Simulation summary

When Na2TiTe3O12 (space group No. 12) is calculated with r2SCAN, the hole effective mass along a is 1.2 m_0 and the mh* along b is 2.8 m_0.